DFT results

We ran LDA on AlMgNi₆C₂ (space group P4/mmm) (biaxially strained by +3% in the (001) plane) and found that its electronic DOS in a window of about ±0.2 eV centered on the Fermi energy is 0.567 states/eV per atom.